Simulation summary

Task: estimate the r²SCAN result for a Zn atom (bonded to 4 O; 3.29 Å from the defect) at an O vacancy holding one H (charge +1; as H on metal; the missing O was bonded to 2 In and 1 Ga; nearest metals Ga at 1.8 Å, In at 2.3 Å, In at 2.4 Å, Ga at 3.3 Å and Zn at 3.4 Å) in amorphous InGaZnO₄ with a low mass density of 4.75 g cm⁻³ (remark: not checked against measurements; a learned potential made the glass; without the cell's charged background, about 0.2 eV higher per unit of positive charge; with the core hole its sign may differ).
Answer: Zn 1s BE shift (initial state only) vs. mean Zn BE of the defect-free film 0.44 eV and Zn 1s binding energy shift in the initial-state approximation, relative to the same atom without the defect 0.00 eV